Calculated properties

Na4Ni7(PO4)6 (space group Cm, no. 8) / r2SCAN+U / electron effective mass for density of states calculations 17 m_0 / electron effective density of states (Nc) at 300 K 1.8e+21 cm⁻³ / ΔE to next CB (same spin) 0.09 eV / mh* 8.1 m_0 / hole density-of-states effective mass 6.0 m_0 / effective density of states in the valence band at 300 K 3.7e+20 cm⁻³
Pd(SO4)2 (space group C2/m, no. 12) / r2SCAN+rVV10 / electron effective mass for density of states calculations 3.7 m_0 / electron effective density of states (Nc) at 300 K 1.8e+20 cm⁻³ / energy separation to the next conduction band 0.30 eV / mh* 7.9 m_0 / hole density-of-states effective mass 14 m_0 / effective density of states in the valence band at 300 K 1.3e+21 cm⁻³